{"formula": "TiNiSi-type TbPdAl", "xc": "r²SCAN", "L* (CIELAB colour)": 80, "a* coordinate in CIELAB color space": 0.00, "CIELAB b*": 4, "CIELAB chroma C*": 4}
{"formula": "La₂Ir₂Al", "sg": "Cmce, orthorhombic", "xc": "r²SCAN", "L* (CIELAB colour)": 76, "a* coordinate in CIELAB color space": 1, "CIELAB b*": -2, "CIELAB chroma C*": 2}
{"formula": "Sc₆Ir₅Ga", "sg": "Immm, orthorhombic", "xc": "r²SCAN", "L* (CIELAB colour)": 75, "a* coordinate in CIELAB color space": 6, "CIELAB b*": 20, "CIELAB chroma C*": 21}
{"formula": "Sc3Pt4Zn", "sg": "P4/mmm", "xc": "r²SCAN", "L* (CIELAB colour)": 72, "a* coordinate in CIELAB color space": 6, "CIELAB b*": 1, "CIELAB chroma C*": 6}
{"formula": "ZrRhB₄", "sg": "Pbam, orthorhombic", "xc": "r²SCAN", "L* (CIELAB colour)": 75, "a* coordinate in CIELAB color space": -1, "CIELAB b*": 3, "CIELAB chroma C*": 3}
{"formula": "Sc₂MgGaN", "sg": "P4/mmm, tetragonal", "xc": "r²SCAN", "L* (CIELAB colour)": 73, "a* coordinate in CIELAB color space": -2, "CIELAB b*": -2, "CIELAB chroma C*": 2}
{"formula": "ScTi₂Rh₃", "sg": "P4/mmm, tetragonal", "xc": "r²SCAN", "L* (CIELAB colour)": 73, "a* coordinate in CIELAB color space": 5, "CIELAB b*": 1, "CIELAB chroma C*": 5}
{"formula": "Rh2Be7", "sg": "Cmcm", "xc": "r²SCAN", "L* (CIELAB colour)": 81, "a* coordinate in CIELAB color space": 0.00, "CIELAB b*": 10, "CIELAB chroma C*": 10}
{"formula": "Zr4As3P", "sg": "R-3m", "xc": "r²SCAN", "L* (CIELAB colour)": 70, "a* coordinate in CIELAB color space": 0.00, "CIELAB b*": -1, "CIELAB chroma C*": 1}
{"formula": "Al₃C", "sg": "R3̄m, rhombohedral", "xc": "r²SCAN", "L* (CIELAB colour)": 82, "a* coordinate in CIELAB color space": -1, "CIELAB b*": 1, "CIELAB chroma C*": 2}
{"formula": "RuGa", "sg": "C2/m", "xc": "r²SCAN", "L* (CIELAB colour)": 82, "a* coordinate in CIELAB color space": 2, "CIELAB b*": -1, "CIELAB chroma C*": 2}
{"formula": "V5Mo4Al", "sg": "P4/mmm", "xc": "r²SCAN", "L* (CIELAB colour)": 81, "a* coordinate in CIELAB color space": -1, "CIELAB b*": 3, "CIELAB chroma C*": 3}
{"formula": "L12 Ni3Pd", "sg": "Pm-3m", "xc": "r²SCAN", "L* (CIELAB colour)": 88, "a* coordinate in CIELAB color space": 0.00, "CIELAB b*": 2, "CIELAB chroma C*": 2}
{"formula": "Ca₂Pd₅Sn", "sg": "I4mm, tetragonal", "xc": "r²SCAN", "L* (CIELAB colour)": 78, "a* coordinate in CIELAB color space": 4, "CIELAB b*": 4, "CIELAB chroma C*": 5}
{"formula": "CaPd₂Ge₂", "sg": "I4/mmm, tetragonal", "xc": "r²SCAN", "L* (CIELAB colour)": 78, "a* coordinate in CIELAB color space": 1, "CIELAB b*": 19, "CIELAB chroma C*": 19}
{"formula": "BaMo₆Te₆", "sg": "P6̄, hexagonal", "xc": "r2SCAN+rVV10", "L* (CIELAB colour)": 71, "a* coordinate in CIELAB color space": 1, "CIELAB b*": -4, "CIELAB chroma C*": 4}
{"formula": "BaInSn₆", "sg": "Amm2, orthorhombic", "xc": "r²SCAN", "L* (CIELAB colour)": 87, "a* coordinate in CIELAB color space": 0.00, "CIELAB b*": 2, "CIELAB chroma C*": 2}
{"formula": "Ba3MgZn", "sg": "Cmcm", "xc": "r²SCAN", "L* (CIELAB colour)": 78, "a* coordinate in CIELAB color space": -4, "CIELAB b*": 2, "CIELAB chroma C*": 4}
{"formula": "Y₂Pd₅Zn₅", "sg": "Pmmm, orthorhombic", "xc": "r²SCAN", "L* (CIELAB colour)": 80, "a* coordinate in CIELAB color space": 2, "CIELAB b*": 13, "CIELAB chroma C*": 13}
{"formula": "Y₂PdAg", "sg": "P2₁/m, monoclinic", "xc": "r²SCAN", "L* (CIELAB colour)": 78, "a* coordinate in CIELAB color space": -2, "CIELAB b*": 10, "CIELAB chroma C*": 10}
{"formula": "YCBr", "sg": "C2/m", "xc": "r2SCAN+rVV10", "L* (CIELAB colour)": 63, "a* coordinate in CIELAB color space": 4, "CIELAB b*": 14, "CIELAB chroma C*": 15}
{"formula": "Sc₂Cu₄Be₃", "sg": "Fmmm, orthorhombic", "xc": "r²SCAN", "L* (CIELAB colour)": 76, "a* coordinate in CIELAB color space": 2, "CIELAB b*": 4, "CIELAB chroma C*": 5}
{"formula": "Sc₂C", "sg": "P3̄m1, trigonal", "xc": "r²SCAN", "L* (CIELAB colour)": 64, "a* coordinate in CIELAB color space": 2, "CIELAB b*": 5, "CIELAB chroma C*": 5}
{"formula": "HfTiCSe", "sg": "R3m, rhombohedral", "xc": "r²SCAN", "L* (CIELAB colour)": 69, "a* coordinate in CIELAB color space": 4, "CIELAB b*": 6, "CIELAB chroma C*": 7}